Cd2SnO4 in Pbam, (110) surface, 9.7 Å film by HSE -> surface energy 1.1 J/m²
monoclinic Y3GeTe2 (010) in C2/m, No. 12, film 6.3 angstroms in thickness by PET-OMat-S (machine-learned potential) -> surface energy 1.2 J/m²
CdSnBi2 in I-42d, (110) surface, 7.1 Å film by r2SCAN+SOC (remark: doubtful: it includes the strain energy of another functional's geometry) -> surface energy 0.3 J/m²
tetragonal Y4ZnAl3 (110) in P4/mmm, No. 123, film 12.4 angstroms in thickness by r2SCAN+SOC -> surface energy 1.2 J/m²
orthorhombic Ir2Ni (001) in Immm, No. 71, film 11.7 angstroms in thickness by HSE (remark: doubtful: it includes the strain energy of another functional's geometry) -> surface energy 3.7 J/m²
LuWO4 in P2/c, (010) surface, 11.0 Å film by GGA-PBEsol -> surface energy 0.8 J/m²
orthorhombic NbCoB2 (010) in Pnma, No. 62, film 4.7 angstroms in thickness by r2SCAN+rVV10 -> surface energy 3.7 J/m²
tetragonal Mg6RhAg (100) in I4/mmm, No. 139, film 9.1 angstroms in thickness by PET-OMat-S (machine-learned potential) -> surface energy 0.8 J/m²
YS2 in P21/c, (001) surface, 15.4 Å film by TM (remark: doubtful: it includes the strain energy of another functional's geometry) -> surface energy 1.0 J/m²
tetragonal FrNa2AsS4 (100) in I-42m, No. 121, film 14.4 angstroms in thickness by r²SCAN -> surface energy 0.3 J/m²
hexagonal IrCo2 (11-20) in P-6m2, No. 187, film 7.8 angstroms in thickness by GGA-PBEsol (remark: not the ground state) -> surface energy 3.0 J/m²
rhombohedral SrCuBi (11-20) in R3m, No. 160, film 9.1 angstroms in thickness by PET-OMat-S (machine-learned potential) -> surface energy 0.5 J/m²
rhombohedral potassium hexafluoroarsenate (11-20) in R-3m, No. 166, film 15.0 angstroms in thickness by r2SCAN+D3(BJ)-ATM -> surface energy 0.2 J/m²
carbon nitride imide (HC2N3), (110) surface, film 11.6 angstroms in thickness by DFT-LDA (remark: doubtful: it includes the strain energy of another functional's geometry) -> surface energy 0.7 J/m²
Zr3Rh2NiGa3 in P-62m, (10-10) surface, 12.3 Å film by PET-OMat-S (machine-learned potential) -> surface energy 1.7 J/m²
tetragonal Ti2VSn (110) in P4/mmm, No. 123, film 4.7 angstroms in thickness by DFT-LDA (remark: doubtful: it includes the strain energy of another functional's geometry) -> surface energy 1.8 J/m²